First-principles data

Within PBEsol ΔSCF on r2SCAN+rVV10 geometries, a surface Rh atom (bonded to 9 Rh, and to Cl and Ti of the adsorbate; 0.1 Å above the adsorbate-free surface's top heavy atom; one of 2 alike) beside the adsorbed product of the step TiCl3* → TiCl2* + Cl* (earlier: TiCl4 dissociates at its bond to Cl) on pristine rhodium (111) substrate (at a coverage of 1.01/nm²) (remark: its lab check passed, but had no case like this; the product may have lower forms) is found to have a Rh 3d5/2 core-level binding energy relative to EF (calibrated against one experimental peak) of 306.94 eV and a XPS chemical shift of Rh 3d5/2 from the substrate component of -0.28 eV.
An O atom (bonded to 3 Al at 1.79 to 1.89 Å; 7.6 Å from the defect's centre; 2.8 Å into the amorphous Al2O3 from the interface) at interstitial H (charge -1; 2.3 Å into the amorphous HfO2 from the interface) in a stack of a-HfO2/a-Al2O3 stack was studied in HSE06 (remark: one small model of the interface), where its IAO partial charge on O in the ground state equals -0.89 e.
Within ωB97M-V//ωB97X-D3(BJ), the product complex of the gas-phase abstraction Rh(EtCp)(CO)2 + O → Rh(cyclo[C(CH2CH2)CHCHCHCH])(CO)2 + OH (triplet state) (remark: not checked against measurements) is found to have an enthalpy at 298 K with respect to the infinitely separated reactants of -80.0 kJ mol⁻¹.
Within HSE06, Cl on O's site in amorphous In-Ga-Zn oxide (In:Ga:Zn = 3:1:1) (at an O site originally bonded to In at 2.06 Å, In at 2.06 Å, In at 2.17 Å, Fermi level at the conduction band minimum, against ½Cl2 and ½O2) (remark: a learned potential made the glass; not checked against measurements; one site in one model) is found to have a formation energy of the defect in the +1 charge state of 0.78 eV.
dissociation of adsorbed H2O2 into 2 adsorbed OH on Ir(111) at an O precoverage of 9.7 nm⁻² (slab area 1.03 × 10⁻¹⁴ cm² per cell) was studied in rev-vdW-DF2 (remark: not checked against measurements; the layer rearranges into a higher form than its reference, and a lower one may exist; the search may have missed a lower arrangement of the layer), where its reaction energy with each species adsorbed separately equals -1.68 eV.
Within rev-vdW-DF2 + harmonic transition-state theory, S out-diffusion at the Nb(110) surface (θ_S = 1.6 nm⁻², IS: lowest subsurface minimum at depth ≤ 2.15 Å, FS: lowest on-surface minimum) (remark: not checked against measurements; a host atom moved far off its site) is found to have a log10 k (k in s⁻¹) at 200 °C of 10.9, a log10 k (k in s⁻¹) at 300 °C of 11.3 and a log10 k (k in s⁻¹) at 400 °C of 11.5.
the gas-phase protolysis Hf(OH)2I2 + H2O → Hf(OH)3I + HI was studied in r2SCAN-D4//ωB97X-D3(BJ) (remark: the same calculation in ωB97M-V missed its lab check on transition metals' reaction enthalpies), where its enthalpy change from reactants to products at 298 K equals 13.6 kJ mol⁻¹.
Within ωB97X-D3(BJ), the gas-phase abstraction Ti(CH3)2Cp2 + Cl → Ti(CH2)(CH3)Cp2 + HCl is found to have a Hirshfeld charge of Ti in the first product of 0.31 e, a distance between the newly bonded Cl and H atoms in the second product of 1.28 Å, a Cl–H Mayer bond order in the second product (new bond) of 0.99 and a Cl Hirshfeld charge (product 2) of -0.13 e.
Hf on Zr's site next to N on O's site in monoclinic ZrO2 (P21/c) (charge +2, spin 1/2, on the O site with 3 Zr at a mean 2.09 Å, about C1 symmetry, nucleus: O with 1 Hf at 2.06 Å and 2 Zr at 2.08 to 2.13 Å, 2.71 Å from the atom with the most spin) was studied in r2SCAN on HSE06 geometries (remark: in a test radical the isotropic part was over 25% off the all-electron value), where its ¹⁷O Fermi contact term equals -10.1 MHz and its ¹⁷O dipolar hyperfine coupling T (A∥ = a_iso + 2T) equals -5.06 MHz.
Within r2SCAN, Sn on Si's site near the interface of pseudomorphic Si0.75Ge0.25 on Si(001) (2.0 Å into the Si from interface 1, at a site bonded to 4 Si, Fermi level at the VBM of Si0.75Ge0.25, against grey Sn and Si) (remark: one site in one model; not checked against measurements) is found to have a formation energy, charge state 0 of 0.61 eV.
an O vacancy close to the SiO2/Al0.25Ga0.75N interface for the two polar orientations of Al0.25Ga0.75N (5.9 Å into the amorphous SiO2 from interface 1, the metal face, (0001), of Al0.25Ga0.75N against SiO2, total charge 0, reaction: among the atoms of Si-Si + H2, a step that breaks H-H and forms Si-H and Si-H) was studied in r2SCAN + harmonic transition-state theory (remark: one path at one site in one model; a more direct path may be much lower; may include a change elsewhere in the stack; the reactants have a lower arrangement; only H's modes are counted; no tunnelling; not checked against measurements), where its kH/kD for the forward reaction at 125 °C equals 2.0 and its kH/kD for the forward reaction at 400 °C equals 2.0.
Within r2SCAN, InAs (F-43m) (under a constant hydrostatic pressure of 8 GPa, in tension along [100], other stresses relaxed, stress and strain counted from the hydrostatic state) (remark: past the first instability in r2SCAN) is found to have a d(In–As) of the most stretched bond at tensile strain ε = 20% of 2.627 Å, a d(In–As) of the most stretched bond at tensile strain ε = 22.5% of 2.642 Å, a d(In–As) of the most stretched bond at tensile strain ε = 25% of 2.655 Å, a d(In–As) of the most stretched bond at tensile strain ε = 27.5% of 2.669 Å, a d(In–As) of the most stretched bond at tensile strain ε = 30% of 2.681 Å and a d(In–As) of the most stretched bond at tensile strain ε = 31.2% of 2.685 Å.
Within r2SCAN, the nitrogen–tungsten complex (NO–WHf) in HfZrO4 (Pc, no. 7) (polar orthorhombic phase, Hf and Zr in alternate (001) planes, charge +3, on the O site with 2 Hf at 2.04 to 2.13 Å and 1 Zr at 2.17 Å, atom: W with 1 N at 1.86 Å and 6 O at 1.90 to 2.22 Å, part of the defect) is found to have a ground-state Bader charge of W of 2.85 e.
the aqueous cleavage of the Si-O bond of SiF3-OSiH3 (a cluster model of SiO2) by H3PO4 (6 further explicit waters, etchant at 1 mol/L, associative path) was studied in r2SCAN-D4/SMD//B3LYP-D4 (remark: this method missed its lab check), where its ΔGRC relative to isolated reactants (T = 25 °C) equals 30.5 kJ mol⁻¹, its first transition-state free energy referenced to the reactants at infinite separation (silicon–oxygen bond formation, 25 °C) equals 37.7 kJ mol⁻¹, its Gibbs free energy at 25 °C of adduct intermediate Int1 referenced to the infinitely separated reactants equals 5.2 kJ mol⁻¹, its free energy of the second transition state (formation of the Si–O bond) relative to the isolated reactants at 25 °C equals 23.0 kJ mol⁻¹, its free energy of intermediate 2 (an adduct) with respect to the isolated reactants at 25 °C equals -1.4 kJ mol⁻¹ and its ΔG(separated reactants → TS3) at 25 °C with 3 H transfers in TS3 equals 9.6 kJ mol⁻¹.
The etch step (*N)2Si(OH)2 + H2O(g) + NH3(g) → (*N)Si(OH)3 + *NH + NH3(g) (H2O breaking the Si-N back bond, with NH3 as the proton's relay; once the site has reacted with 1 H2O; the site also has a dative bond to *NH2) on NH2/NH-terminated β-Si3N4(0001) (6.0 and 6.0 nm⁻², respectively) (periodic surface cell, 1.50 nm² in area) was studied in ωB97M-V//r2SCAN+rVV10 with a CCSD(T) cluster correction (remark: not checked against measurements; other bonds change too), where its energy of the separated products relative to the separated reactants equals -1.56 eV, its reaction energy before product desorption, relative to the separated reactants equals -1.92 eV and its desorption energy (E_des) of the gas-phase product equals 0.36 eV.
Within HSE06, Ga vacancy near the interface of coherently strained In0.5Ga0.5As on InP(001) (8.1 Å deep in In0.5Ga0.5As, measured from interface 1, 4-fold coordinated by As) (remark: one site in one model; one charge is only metastable; this method missed its lab check) is found to have a vertical charge transition level above the In0.5Ga0.5As VBM (charge -2 → -3) of 0.68 eV, a structural relaxation energy after vertical charging, q = -2 to q = -3 of 0.14 eV, a vertical charge transition level above the In0.5Ga0.5As VBM (charge -3 → -2) of 0.42 eV, a structural relaxation energy after vertical charging, q = -3 to q = -2 of 0.12 eV and a ΔQ between the relaxed geometries of charge states -2 and -3 of 2.7 amu^½ Å.